{"formula": "La12ZnSi5", "sg": "#71", "xc": "r2SCAN meta-GGA", "interband ε2 (0.5 eV)": 73, "interband ε2 (0.75 eV)": 53, "interband ε2 (1 eV)": 36, "interband ε2 (1.25 eV)": 34, "interband ε2 (1.5 eV)": 26, "interband ε2 (2 eV)": 21}